Calculated properties

r2SCAN predicts that the (01-11) surface of Y2Co17 (R-3m) has a surface energy γ of 2.2 J/m^2.
As measured, ZnLaCsTe3 (Cmcm) has a band gap of 2.12 eV (orthorhombic, approximate). r2SCAN+rVV10 gives ZnLaCsTe₃ (Cmcm) a theoretical minimum vertical gap between the valence and conduction bands of 1.92 eV.
r2SCAN predicts that PbZr₃O (Cmcm) has a formation energy per atom of -1.3 eV atom⁻¹.
Boltzmann equation in the hybrid HSE06 gives GaMg₂SbN₄ (Pmn2₁) a ratio of coherences' conductivity κ_C to total lattice thermal conductivity at room temperature (Boltzmann equation, HSE06) of 0.32 %, a ratio of κ_L along the most conductive direction to that along the least conductive at room temperature (Boltzmann transport, HSE06) of 1.53, a smallest principal value of the lattice thermal conductivity tensor at room temperature (HSE06) of 50.4 W m-1 K-1, an average phonon linewidth-to-frequency ratio at room temperature from the Boltzmann transport equation with HSE06 of 0.43 % and an average κ_L at room temperature (HSE06, BTE) of 63.41 W m-1 K-1.
r2SCAN, of the electrons alone, at long wavelengths gives NaInSe2 (R-3m) a Δn of 0.395 and an optical refractive index of 2.546.
Meep, on r2SCAN+U with the gap of HSE06 gives Fe₃CaSi₄O₁₂ (C2) an extinction ratio of the wire grid at 248 nm of 0.3 dB and a wire-grid transmittance T at λ = 248 nm of 98 %.
r2SCAN predicts that Ba6ZrS8 (Fm-3m) has a lattice contribution to the thermal conductivity along a at room temperature (Boltzmann transport, r2SCAN functional) of 2.42 W m-1 K-1, a b-axis lattice thermal conductivity at room temperature from the Boltzmann transport equation with r2SCAN of 2.42 W m-1 K-1, a lattice thermal conductivity along the c axis at room temperature (BTE, r2SCAN) of 2.42 W m-1 K-1, a phonon MFP at 50% of cumulative κ_L at room temperature from the Boltzmann transport equation with r2SCAN of 85.6 nm, an isotropic average of the lattice thermal conductivity tensor at room temperature without isotopic disorder (phonon Boltzmann equation, r2SCAN meta-GGA) of 2.42 W m-1 K-1 and a τ_4ph⁻¹/τ_tot⁻¹ for heat-carrying modes (r2SCAN-BTE, T = 300 K) of 5.0 %.
Boltzmann equation in PET-MAD, on a structure that the potential relaxed and DFT didn't predicts that Ca3B2O6 (Pnnm) (temperature: 300) has an average κ_L at room temperature (MLIP, BTE) of 6.96 W m-1 K-1, a lattice thermal conductivity (LTC) along the highest-LTC direction, MLFF-based BTE, 300 K of 7.95 W m-1 K-1, a lattice contribution to the thermal conductivity at room temperature, minimized over direction (Boltzmann equation, ML interatomic potential) of 5.77 W m-1 K-1, a κ_ph anisotropy ratio (max/min, 300 K, MLFF + BTE) of 1.38, an average isotopically pure lattice thermal conductivity at room temperature (BTE, machine-learning potential) of 7.14 W m-1 K-1 and a mean ratio of phonon linewidth to phonon frequency at room temperature from the Boltzmann equation with MLIP force constants of 1.27 %.
r2SCAN+rVV10 predicts that HgSb₂ (P3̄m1) has a G of 17 GPa and an elastic modulus (E) of 43 GPa.
r2SCAN+U+rVV10 predicts that MnCuO₃F (C2/m) has a theoretical VBM–CBM gap of 0.0 eV.
r2SCAN+rVV10 predicts that Ga₄PtMg (Cmcm) has a mass density of 7.96 g/cm^3, an energy relative to the most stable decomposition products of 43 meV per atom, a cohesive energy of 3.72 eV atom⁻¹ and an electronic DOS g(E_F) of 0.25 per eV per atom.
r2SCAN predicts that the (100) GaCa₃As₃ surface (Pnma) has an IP of 3.4 eV.
Meep, on r2SCAN+U with the gap of HSE06 predicts that WFeNdNaO₆ (P2₁) has an extinction ratio of the wire grid at 248 nm of 12.5 dB and a wire-grid transmittance T at λ = 248 nm of 64 %.
HSE06 predicts that perovskite HfSrS₃ (Pnma) has a theoretical VBM–CBM gap of 2.3 eV.
r2SCAN+rVV10 gives the (10-12) surface of Sc3Zr2Sb3 (P63/mcm) a surface energy γ of 1.4 J/m^2.
r2SCAN gives Bi2Te2O5(TeO3)2 (P21/c) a phonon MFP at 50% of cumulative κ_L at room temperature from the Boltzmann transport equation with r2SCAN of 4.2 nm and a τ_4ph⁻¹/τ_tot⁻¹ for heat-carrying modes (r2SCAN-BTE, T = 300 K) of 19.4 %.
r2SCAN predicts that InTc₂Hf₃ (P4/mmm) has an atomic volume of 19 Å³/atom.
Measurements on ThS2 (Pnma) find a density of 7.3 g/cm³ (pycnometry). optB86b-vdW gives PbCl2-type ThS₂ a mass density of 7.38 g/cm^3 and an energy relative to the most stable decomposition products of -105 meV per atom.
HSE06 gives Ga₄ZnAs₄S (R3m) a theoretical minimum vertical gap between the valence and conduction bands of 1.35 eV, a mass density of 5.00 g/cm^3 and an energy relative to the most stable decomposition products of 21 meV per atom.
r2SCAN gives the (112) surface of Fe4CoB2P (I4/mcm) a surface energy γ of 2.0 J/m^2.
r2SCAN predicts that NbTi₂Ge₂ (P4/mbm) has a K_0 of 156 GPa.
DD-r2SCANH with spin-orbit coupling predicts that Na6OTe2 (Fm-3m) has a DD-r2SCANH minimum direct gap minus fundamental gap of 0.05 eV.
Boltzmann equation in the hybrid HSE06, with Al's mass set to 69.7 predicts that AlIn₂P₃ (I4̄m2) (temperature: 300, mass of: Al, mass: 69.7) has a wave-like tunneling fraction of κ_L at room temperature from the HSE06 Boltzmann transport equation with one element's atomic mass altered of 0.07 %, a four-phonon scattering fraction for heat-carrying phonons at room temperature (BTE, HSE06, one element's mass changed) of 21.2 %, a phonon mean free path at 50% cumulative lattice thermal conductivity at room temperature (BTE, HSE06, one element's mass changed) of 505.8 nm, an a-axis phonon thermal conductivity κ_ph at room temperature from HSE06 Boltzmann transport with one element's mass artificially changed of 52.38 W m-1 K-1, a lattice thermal conductivity along the b axis at room temperature from the Boltzmann transport equation in HSE06 with the atomic mass of one element changed of 52.38 W m-1 K-1 and a lattice thermal conductivity along the c axis at room temperature (BTE, HSE06) with the atomic mass of one element altered of 34.96 W m-1 K-1.
HSE06 predicts that AlNdCaO₄ (Cmcm) (remark: 4f levels left out) has a theoretical minimum vertical gap between the valence and conduction bands of 4.69 eV.